r2SCAN on HSE06 geometries run on 4H-SiC (space group P6_3mc), Sc(Si)-As(Si) associate, 4H polytype, charge +1, spin 1/2, on the hexagonal site of Si and the quasi-cubic site of Si, about Cs symmetry, nucleus: C with 4 Si at 1.87 to 1.90 Å, 2.79 Å from the atom with the most spin, mean of 2 alike (remark: in a test radical the isotropic part was over 25% off the all-electron value) finished: isotropic ¹³C hyperfine coupling constant = 19.6 MHz, ¹³C anisotropic hyperfine parameter b (A∥ = a + 2b) = 7.73 MHz
DD-PBE0 on HSE06 geometries run on C (space group Fd-3m), B on C's site next to Mg on C's site, charge +1, spin 1, about C3v symmetry, nucleus: C with 4 C at 1.53 to 1.55 Å, 2.34 Å from the atom with the most spin, mean of 3 alike finished: isotropic ¹³C hyperfine coupling constant = 11.2 MHz, ¹³C anisotropic hyperfine parameter b (A∥ = a + 2b) = 2.43 MHz, net unpaired spin inside the atomic Voronoi polyhedron = 0.034 electrons